Calculated properties

[HISS] La substituting for Si close to the interface of SiO2 with the polar 4H-SiC surfaces, 0.9 Å into the 4H-SiC from interface 2, the C face, (000-1), of 4H-SiC against SiO2, at a site bonded to 4 C (remark: one site in one model; includes a wider rearrangement of the stack): +1/0 trap level above the valence band edge of 4H-SiC = 0.90 eV, 0/-1 trap level above the valence band edge of 4H-SiC = 2.17 eV